## InScLu₂N in P4/mmm
LDA results
density of states within about 0.2 eV of the Fermi level: 0.421 states/eV per atom